Simulation summary

DFT (PBEsol) predicts that La$_{2}$Cu$_{2}$Tl (Cmmm) has a bulk modulus of 60 GPa.
r2SCAN+U gives BiCrO$_{4}$F (P2$_{1}$/c) a volume of 14.2 Å³/atom.